## K2PdF3Cl (Amm2), In substituting for Pd, 1 in 4
WC results
total spin moment per cell: 1 Bohr magnetons
largest on-site spin moment: 0.697 Bohr magnetons

## Gd3SbO3 (C2/m), Ba substituting for Gd (site 2 of 3), 8.33% Ba
HSE03 results
remark: not the ground state; doubtful: the k-mesh, or the interpolation on it, may be too coarse
total spin moment per cell: 76 Bohr magnetons

## strontium metatantalate (Pnma), substitutional sodium impurity at the strontium site, 1 in 4
r²SCAN results
total spin moment per cell: 1 Bohr magnetons
largest on-site spin moment: 0.146 Bohr magnetons

## Ga3Al3P5As (P2), neutral P-on-Al antisite (next to 1 As and 3 P), 24-atom cell
r²SCAN results
remark: doubtful
total spin moment per cell: 0.248 Bohr magnetons
largest on-site spin moment: 0.042 Bohr magnetons

## RaB2SnO6 (R-3), neutral Ra vacancy, 40-atom cell
r2SCAN+D3(BJ)-ATM results
total spin moment per cell: 2 Bohr magnetons
largest on-site spin moment: 0.130 Bohr magnetons

## strontium thioaluminate (Cccm), neutral strontium-on-aluminum antisite, 28-atom cell
PBEsol results
remark: doubtful
total spin moment per cell: 0.500 Bohr magnetons
largest on-site spin moment: 0.153 Bohr magnetons

## 2H-BaNiO3 (P63/mmc), Mg substituting for Ni, 1 in 6
SOGGA results
total spin moment per cell: 1.911 Bohr magnetons
largest on-site spin moment: 0.201 Bohr magnetons

## HfCl<sub>2</sub>Br<sub>2</sub> (P2/c), substitutional vanadium impurity at the hafnium site, 1 in 6
optB88-vdW results
total spin moment per cell: 1 Bohr magnetons
largest on-site spin moment: 1.027 Bohr magnetons

## TaAg<sub>3</sub>SSe<sub>3</sub> (R3m), substitutional lead impurity at the silver site, 1 in 12
r2SCAN+rVV10 results
total spin moment per cell: 1 Bohr magnetons
largest on-site spin moment: 0.218 Bohr magnetons

## calcium metavanadate (C2/m), substitutional tungsten impurity at the vanadium site, 1 in 6
PBEsol results
total spin moment per cell: 1 Bohr magnetons
largest on-site spin moment: 0.197 Bohr magnetons

## huntite (Mg<sub>3</sub>CaC<sub>4</sub>O<sub>12</sub>), substitutional phosphorus impurity at the oxygen site (site 2 of 3), 1 in 24
SCAN+rVV10 results
total spin moment per cell: 1 Bohr magnetons
largest on-site spin moment: 0.383 Bohr magnetons

## rhombohedral TaBiBa<sub>2</sub>O<sub>6</sub>, substitutional niobium impurity at the barium site, 1 in 6
HLE17 results
total spin moment per cell: 1.043 Bohr magnetons
largest on-site spin moment: 0.338 Bohr magnetons

## chalcopyrite CuAlSe2 (I-42d), Ti substituting for Cu, 1 in 10
PBEsol results
remark: doubtful: the moment doesn't fit the electron count, so bands are partly filled on this k-mesh
total spin moment per cell: 2.75 Bohr magnetons
largest on-site spin moment: 1.584 Bohr magnetons

## KH4MnO2Cl3 (P-1), N substituting for O (site 2 of 2), 1 in 8
r²SCAN results
total spin moment per cell: 19 Bohr magnetons
largest on-site spin moment: 4.408 Bohr magnetons

## hexagonal perovskite Ta<sub>4</sub>Ba<sub>5</sub>O<sub>15</sub>, substitutional silicon impurity at the oxygen site (site 3 of 3), 1 in 15
r²SCAN results
remark: doubtful: the moment doesn't fit the electron count, so bands are partly filled on this k-mesh
total spin moment per cell: 1.5 Bohr magnetons
largest on-site spin moment: 0.601 Bohr magnetons

## MnZn2O3 (Cc), neutral Mn vacancy, 36-atom cell
r2SCAN+rVV10 results
total spin moment per cell: 3 Bohr magnetons
largest on-site spin moment: 4.092 Bohr magnetons